zirconium cobalt bismuth antimonide Zr$_{4}$Co$_{4}$BiSb$_{3}$ in P$\bar{4}$3m, no. 215
functional: DFT-LDA
remark: doubtful: it includes the strain energy of another functional's geometry
mixing energy relative to ZrCoBi and ZrCoSb in the F$\bar{4}$3m structure: 2.430 meV atom⁻¹